First-principles data

hybrid DFT (HSE06) predicts that a Ca(Pb) center in Pb2ZrTiO6 (R3m, no. 160) (substitutional site 3a, coordination number 9 with O ligands, mean bond length at the site 2.77 Å) (remark: this charge state isn't settled) has a Ca–O nearest-neighbour bond length for charge 0 of 2.39 Å and a Ca dopant offset from the lattice site at q = 0 of 0.27 Å.